DFT results

[HSE06-D3(BJ) on r2SCAN+rVV10 geometries] SnSSe (S-Sn-Se from the bottom) on ZrSe₂ bilayer with the top layer displaced halfway from the AbC AbC toward the AbC BcA stacking, sites lettered from the bottom, anions in capitals, strained to a common lattice (remark: not checked against measurements): potential step (top vacuum minus bottom vacuum) = 289.5 mV